DFT results

[r²SCAN+rVV10] SiMe2(NMe2)2 adsorbed on Ir(111), with a quarter layer of O in fcc hollows (2×2), molecular adsorption, coverage 0.98 nm⁻²: closest bonding distance of adsorbate H to surface Ir = 1.87 Å, maximum change in C–H bond length upon adsorption = 0.089 Å, maximum change in C–N bond length upon adsorption = -0.048 Å, maximum change in Si–N bond length upon adsorption = 0.031 Å